First-principles data

formula & symmetry & system & functional & result \\
\hline
wurtzite aluminum phosphide(10$\bar{1}$0) surface & #186 & 16.7 Å slab & r2SCAN+rVV10 & CBM depth below vacuum 3.80 eV \\
ordered AlP$_{0.5}$As$_{0.5}$(11$\bar{2}$0) surface & #160 & 3.9 Å slab & revPBE & calculated minimum direct band gap 2.245 eV \\